Simulation summary

- Ti₄CoPd [P4/mmm, no. 123]: PBEsol DOS near EF (about ±0.2 eV) 0.783 states/eV per atom, spin polarisation near the Fermi level 2.90 %, maximum local spin moment 0.481 μB, E_MAE (easy axis > 0) -0.002 meV/atom, K_MCA (> 0 for an easy axis) -0.023 MJ/m³, orbital moment m_orb of the most strongly magnetic element 0.017 μB
- Ni₂Se₃ [R3̄, no. 148], -0.5% isotropic strain within the (0001) plane: HSE06 DOS near EF (about ±0.2 eV) 0.328 states/eV per atom
- Au₂AgCu₂In [P3m1, no. 156]: PBEsol DOS near EF (about ±0.2 eV) 0.292 states/eV per atom
- Zr₂Ir₃CuSi₄ [P4̄m2, no. 115]: r2SCAN DOS near EF (about ±0.2 eV) 0.394 states/eV per atom, VRH shear modulus G 45.18 GPa, E_VRH 126.1 GPa, elastic stiffness constant C11 252.1 GPa, elastic stiffness constant C12 144.8 GPa, elastic stiffness constant C13 197.4 GPa
- NbSi₂O₆ [P3̄1m, no. 162], in the unit cell of NbGe₂O₆: PBEsol DOS near EF (about ±0.2 eV) 0.593 states/eV per atom
- SrAuAs [P-6m2], +1.2% biaxial strain in the (0001) plane: HSE03+SOC DOS near EF (about ±0.2 eV) 0.143 states/eV per atom, E(ε) − E(0) 3.904 meV/atom, average in-plane stress (σxx + σyy)/2 (tensile > 0) 2.123 GPa
- SrPd₂ZnAl [I4̄m2, no. 119]: PBEsol DOS near EF (about ±0.2 eV) 0.430 states/eV per atom, VRH shear modulus G 22.20 GPa, E_VRH 61.05 GPa, elastic stiffness constant C11 107.2 GPa, elastic stiffness constant C12 52.29 GPa, elastic stiffness constant C13 77.76 GPa
- TiNb₂Ru₄Al [R3̄m, no. 166]: WC DOS near EF (about ±0.2 eV) 0.428 states/eV per atom
- Rh₃Zn [Imm2, no. 44]: LDA DOS near EF (about ±0.2 eV) 0.671 states/eV per atom, average Fermi velocity 4.307 10⁵ m/s
- ScGa [Pnma, no. 62], in the unit cell of ScSi: r2SCAN-L DOS near EF (about ±0.2 eV) 0.730 states/eV per atom
- Zr2Ni3Si4 [P-3m1]: OFR2 (remark: doubtful: the average over energy may be far from the value at the Fermi level itself, and can even change the other way) DOS near EF (about ±0.2 eV) 0.414 states/eV per atom
- In₃S₄ [C2/m, no. 12]: vdW-DF2 DOS near EF (about ±0.2 eV) 0.190 states/eV per atom
- Re₄Fe₂CoNi₃ [P4mm, no. 99]: HSE06 DOS near EF (about ±0.2 eV) 0.370 states/eV per atom, spin polarisation near the Fermi level 15.11 %, maximum local spin moment 2.946 μB
- Zr₂S₃ [C2/m, no. 12], -2.25% strain along [100], no Poisson relaxation: BLYP DOS near EF (about ±0.2 eV) 0.479 states/eV per atom
- TaMoAuAl₅ [Pmm2, no. 25], +1% biaxial strain parallel to (100), zero out-of-plane strain: vdW-DF-cx DOS near EF (about ±0.2 eV) 0.306 states/eV per atom
- CoCu₃Al [I4mm, no. 107]: AM05 DOS near EF (about ±0.2 eV) 0.774 states/eV per atom, spin polarisation near the Fermi level -56.75 %, maximum local spin moment 1.264 μB